Computed values

## the gas-phase dissociation AlH(tBu)⁻ → AlH⁻ + tBu
ωB97M-V//ωB97X-D3(BJ) results
remark: not checked against measurements
reaction energy for dissociation at 0 K: 2.38 eV

## gas-phase reaction CF⁻ → C⁻ + F
ωB97M-V//ωB97X-D3(BJ) results
remark: not checked against measurements
reaction energy for dissociation at 0 K: 4.87 eV

## the gas-phase dissociation Si(SiMe3)Cl3⁻ → SiCl3 + SiMe3⁻
ωB97M-V//ωB97X-D3(BJ) results
remark: not checked against measurements
reaction energy for dissociation at 0 K: 3.13 eV

## gas-phase dissociation SiF2(NEtMe)⁻ → SiF(NEtMe) + F⁻
ωB97M-V//ωB97X-D3(BJ) results
remark: not checked against measurements
reaction energy for dissociation at 0 K: 2.88 eV

## the gas-phase dissociation HfCpCl3⁻ → HfCpCl2⁻ + Cl
ωB97M-V//ωB97X-D3(BJ) results
remark: not checked against measurements; a ground state's spin is unsure
reaction energy for dissociation at 0 K: 5.04 eV

## the gas-phase dissociation VO(OH)2⁺ → V(OH)2 + O⁺
ωB97M-V//ωB97X-D3(BJ) results
remark: not checked against measurements
reaction energy for dissociation at 0 K: 10.56 eV

## anion dissociation (WFCl3⁻ → WFCl2 + Cl⁻, gas phase)
ωB97M-V//ωB97X-D3(BJ) results
remark: not checked against measurements
reaction energy for dissociation at 0 K: 2.50 eV

## fragmentation pathway [RuO4]⁺ → RuO3 + [O]⁺ (gas phase)
ωB97M-V//ωB97X-D3(BJ) results
remark: not checked against measurements; the double hybrid and the other functionals disagree; spin-contaminated
reaction energy for dissociation at 0 K: 4.98 eV